At the DFT (PBE) level, LiNi6P4 [#187] shows a frequency of the lowest Γ-point optical mode (negative values denote imaginary frequencies) of 121.5 cm⁻¹.

At the DFT (PBEsol) level, cubic strontium titanium trioxide [#221] shows a frequency of the lowest Γ-point optical mode (negative values denote imaginary frequencies) of -73.29 cm⁻¹, a relative permittivity ε_r (electronic contribution, averaged over directions) of 6.303, an orientationally averaged refractive index in the long-wavelength limit of 2.510 and a double refraction (n_e − n_o) of 0.000. When it is measured, the electronic permittivity is 6.1 (refractive index squared) and the refractive index is 2.41 (visible light). When SrTiO3 (phase not stated) is measured, the size of the birefringence is 0.0024 (single crystal, fully 18O-substituted, approximate low-temperature maximum, under 1.40 kV/cm along [110], rotating analyzer).

According to DFT (PBE), Zn3SeTe2 [P3m1] has a frequency of the lowest Γ-point optical mode (negative values denote imaginary frequencies) of 38.89 cm⁻¹.

At the EAM (force field) level, PdPtNi2 [#10] shows a frequency of the lowest Γ-point optical mode (negative values denote imaginary frequencies) of 72.72 cm⁻¹.